[r2SCAN+D4] monoclinic H5IO3 (C2, #5): formation energy = -0.82 eV per atom
[r²SCAN] tetragonal LuHfIrZn (P4/nmm, #129): formation energy = -0.70 eV per atom
[GGA-PBE] cubic LaRu3C (Pm-3m, #221): formation energy = -0.02 eV per atom
[r²SCAN] Ti5Sn2Si (I4/mcm): formation energy = -0.56 eV per atom